First-principles data

| crystal | space group | case | functional | remark | formation energy E_f [eV] |
|---|---|---|---|---|---|
| cubic In₄Sb₃As | P-43m | neutral Sb vacancy (V_Sb), 32-atom host supercell, chemical potentials taken from the elemental phases | DFT (PBE) | doubtful | 1.96 |
| Hf₂ZrS₆ | - | neutral S vacancy (V_S) (next to 3 Hf) in a sheet, 27-atom host supercell, chemical potentials taken from the elemental phases | PET-OMat-S (machine-learned potential) | - | 3.09 |
| In4PAs2Sb | R3m | neutral As vacancy (site 2 of 2), 32-atom cell, from the pure elements | PBE+D3(BJ) | doubtful: it includes the strain energy of another functional's geometry | 2.22 |
| rhombohedral Hf₃ZrCN₃ | R3m | neutral N vacancy (V_N) (site 1 of 3), 32-atom host supercell, chemical potentials taken from the elemental phases | DFT (PBE) | - | 3.21 |
| CoAu3 | Pm-3m | neutral Co vacancy, 32-atom cell, Co-rich | DFT (PBEsol) | - | -0.72 |
| tetragonal ReSTe | I-4m2 | neutral Te vacancy (V_Te), 24-atom host supercell, chemical potentials taken from the elemental phases | DFT (PBE) | - | 2.22 |
| Ge3Si3N8 | Pm | neutral Si vacancy (site 3 of 3), 28-atom cell, from the pure elements | DFT (PBE) | - | 10.95 |
| triclinic Ga₃Al₃As₅Sb | P1 | neutral As vacancy (V_As) (site 2 of 5), 24-atom host supercell, chemical potentials taken from the elemental phases | r2SCAN meta-GGA | doubtful | 3.94 |
| trigonal Ti₃W₃Al₂C₄ | P-3m1 | neutral Ti vacancy (V_Ti) (6-fold site), 48-atom host supercell, chemical potentials taken from the elemental phases | MACE-MPA-0 (machine-learned potential) | - | 5.36 |
| trigonal MoSSe | P3m1 | neutral S vacancy (V_S) (site 2 of 4), 36-atom host supercell, chemical potentials taken from the elemental phases | MACE-MPA-0+D3(BJ) (machine-learned potential) | - | 3.10 |
| CdHgSSe | Pmm2 | neutral Se vacancy, 32-atom cell, from the pure elements | r2SCAN meta-GGA | doubtful: it includes the strain energy of another functional's geometry | 1.97 |
| In2AlAs2Sb | Imm2 | neutral Sb vacancy, 30-atom cell, from the pure elements | DFT-LDA | doubtful: it includes the strain energy of another functional's geometry | 2.78 |
| Cu4SbAs | P4mm | neutral Cu vacancy (next to 2 As, 8 Cu and 2 Sb), 24-atom cell, from the pure elements | DFT (PBEsol) | doubtful | 0.24 |
| trigonal GaAlNP | P3m1 | neutral antisite Ga on the N sublattice (Ga_N), 36-atom host supercell, chemical potentials taken from the elemental phases | DFT (PBE) | doubtful: it includes the strain energy of another functional's geometry | 3.29 |
| hexagonal LaYCl₆ | P-6 | neutral H interstitial (Hᵢ), 24-atom host supercell, chemical potentials taken from the elemental phases | DFT (PBEsol) | - | 2.65 |
| TiSn2S4Se2 | P3m1 | neutral Ti interstitial, 36-atom cell, from the pure elements | r2SCAN meta-GGA | doubtful: it includes the strain energy of another functional's geometry | -1.77 |